With HSE06 hybrid DFT, we obtain for MgZrIrRh in F4̄3m (in the unit cell of MgTiIrRh) a computed band gap of 0.0 eV. Calculations on Ni₅In in Cmmm with DFT (PBEsol) yield a computed band gap of 0.0 eV. Calculations on In₂GaAl₃P₆ in C222 with r2SCAN meta-GGA yield a computed band gap of 1.9 eV. With LDA+SOC, we obtain for K2RuO2F in P-3m1 a computed band gap of 0.0 eV. With SOGGA, we obtain for Ca3In6Bi2Sb in C2/m a computed band gap of 0.0 eV. Calculations on ordered In₀.₇₅Al₀.₂₅As in R3m with HISS yield a computed band gap of 1.2 eV. With HSE06 hybrid DFT, we obtain for Ta3Pt4Cu in Pmmm (on the lattice of Ta3Ru4Cu) a computed band gap of 0.0 eV. Calculations on CdIn₂SiN₄ in I4̄2m (P = 5 GPa) with HSE06 hybrid DFT yield a computed band gap of 1.7 eV.